First-principles data

Within HSE06, a Bi atom occupying a Te lattice site (site 1 of 2) in Cu2MgSiSTe3 (space group Cm, monoclinic) (1/12 substitution) (remark: doubtful: it includes the strain energy of another functional's geometry) is found to have a substitutional energy of 2.11 eV.
An As atom occupying a Sn lattice site in SnGe2 (space group I41/amd, tetragonal) (1/10 substitution) was studied in N12 (remark: doubtful: it includes the strain energy of another functional's geometry), where its substitutional energy equals 0.20 eV.
Sn substituting for Sb in Zr5Ga2Sb (space group Fmmm) (1 in 4) was studied in LDA (remark: doubtful: it includes the strain energy of another functional's geometry), where its substitutional energy equals 0.70 eV.
Within HSE06, an Ag atom occupying an In lattice site in InZnLa (space group P63mc, hexagonal) (1/8 substitution) is found to have a substitutional energy of 1.18 eV.
An Y atom occupying a Zr lattice site (site 1 of 4) in Zr5Te6 (space group P-3m1, trigonal) (1/15 substitution) was studied in PBEsol, where its substitutional energy equals -0.48 eV.
Within HSE06, a N atom occupying an O lattice site (site 2 of 4) in AlSc3O6 (space group Cmc21, orthorhombic) (1/24 substitution) (remark: doubtful: it includes the strain energy of another functional's geometry) is found to have a substitutional energy of 5.51 eV.
Within PBEsol, Cl substituting for O (site 1 of 2) in Cu4O3 (space group I41/amd) (1 in 12) (remark: doubtful: it relaxed to a cell whose proportions differ from the given one's by over 8%) is found to have a substitutional energy of 2.08 eV.
Within r2SCAN+D3(BJ), Hg substituting for In in Sc2InN3 (space group P2/m) (1 in 4) is found to have a substitutional energy of 3.48 eV.
Within MACE-MPA-0 (machine-learned potential), a Zn atom occupying an Al lattice site (site 2 of 4) in Al7P2As5 (space group I-4m2, tetragonal) (1/14 substitution) is found to have a substitutional energy of 1.02 eV.
An Al atom occupying a Pt lattice site in In4PtMg (space group I4/mcm, tetragonal) (1/4 substitution) was studied in MACE-MPA-0 (machine-learned potential), where its substitutional energy equals 2.12 eV.
A Ge atom occupying a Sb lattice site (next to 3 Ag) in AuAgBa2Sb2 (space group P-6m2, hexagonal) (1/8 substitution) was studied in HSE06, where its substitutional energy equals 1.59 eV.
Within PBEsol, a Ga atom occupying a Mg lattice site in VMgO3 (space group Cmcm, orthorhombic) (1/6 substitution) is found to have a substitutional energy of 3.59 eV.
Within PBEsol, a Cr atom occupying a Ge lattice site (site 1 of 3) in IrGe4 (space group P3121, trigonal) (1/24 substitution) is found to have a substitutional energy of 0.98 eV.
A W atom occupying a Ca lattice site in In2Pd4YCa (space group P-6m2, hexagonal) (1/4 substitution) was studied in PBEsol, where its substitutional energy equals 3.61 eV.
A Ru atom occupying a Fe lattice site (6-fold site) in Fe3O4 (space group I41/amd, tetragonal) (1/12 substitution) was studied in PBEsol, where its substitutional energy equals 3.71 eV.
Within OFR2, La substituting for Yb in YbBr2 (space group Pbcn) (1 in 8) (remark: doubtful: a missing or small moment may come from starting with too little spin, or none) is found to have a substitutional energy of 2.14 eV.
Within r2SCAN, Au substituting for Cu in CuIn5 (space group I4/mcm) (1 in 4) is found to have a substitutional energy of -0.63 eV.
A Sb atom occupying an As lattice site (next to 4 Y and 2 Zr) in ZrY3As4 (space group Cmmm, orthorhombic) (1/16 substitution) was studied in r2SCAN, where its substitutional energy equals 1.16 eV.
Hg substituting for Ga (site 2 of 3) in In2Ga5Sb7 (space group I-4m2) (1 in 10) was studied in r2SCAN, where its substitutional energy equals 1.00 eV.
Within r2SCAN+D4, a Se atom occupying an I lattice site (site 3 of 4) in HgI2Cl (space group P1, triclinic) (1/16 substitution) (remark: doubtful: it includes the strain energy of another functional's geometry) is found to have a substitutional energy of 1.39 eV.
A C atom occupying an O lattice site (next to 4 Ca) in cubic pyrochlore Nb2Ca2O7 (1/28 substitution) was studied in MACE-MPA-0 (machine-learned potential), where its substitutional energy equals 8.94 eV.
A Cd atom occupying a Ga lattice site in perovskite GaYO3 (1/8 substitution) was studied in PBEsol, where its substitutional energy equals 4.39 eV.
Within MACE-MPA-0 (machine-learned potential), As substituting for Si (site 4 of 4) in Co5Ni3Si4 (space group Pm) (1 in 8) is found to have a substitutional energy of 1.01 eV.
A W atom occupying a Ti lattice site in GaNb6Ti (space group Amm2, orthorhombic) (1/4 substitution) was studied in r2SCAN, where its substitutional energy equals 0.45 eV.
An Y atom occupying a La lattice site (11-fold site) in CoLa2Ge2 (space group C2/m, monoclinic) (1/12 substitution) was studied in r2SCAN+SOC (remark: doubtful: it includes the strain energy of another functional's geometry), where its substitutional energy equals 0.12 eV.
Within HSE06, Ag substituting for As in CdAs2 (space group I4122) (1 in 16) (remark: doubtful: it includes the strain energy of another functional's geometry) is found to have a substitutional energy of 1.87 eV.
Within SevenNet-0 (machine-learned potential), a Co atom occupying a Cu lattice site (site 2 of 2) in Cu3SiTe4 (space group I-42m, tetragonal) (1/12 substitution) is found to have a substitutional energy of 0.36 eV.
Within PET-OMat-S (machine-learned potential), a Ni atom occupying a Fe lattice site in FeSc3Si3 (space group C2/m, monoclinic) (1/6 substitution) is found to have a substitutional energy of -0.42 eV.
A Hg atom occupying a Ga lattice site (next to 3 As and 1 Se) in Ga5As3Se3 (space group Pmm2, orthorhombic) (1/30 substitution) was studied in r2SCAN, where its substitutional energy equals 1.75 eV.
A Mg atom occupying an Al lattice site in AlTa3C2 MAX phase (1/8 substitution) was studied in PBEsol, where its substitutional energy equals 0.93 eV.
Within HSE06, an In atom occupying a Bi lattice site (next to 1 Bi, 6 Ca and 1 Zn) in Bi3Zn2Ca2 (space group P-1, triclinic) (1/12 substitution) is found to have a substitutional energy of 0.78 eV.
P substituting for O (next to 4 Y) in Y6MoO12 (space group R-3) (1 in 36) was studied in PBEsol, where its substitutional energy equals 7.68 eV.